Formula & Space group & Case & Theory & Energy of formation [eV] \\
\hline
tetragonal SnSi2Ge3 & I-4m2, no. 119 & neutral Sn-on-Ge antisite (Sn(Ge)) (next to 2 Si and 2 Sn), in-plane strain: +1% biaxial, plane: (001), cell size: 54 atoms, μi = μi(pure element) & GGA-PBEsol & 0.32 \\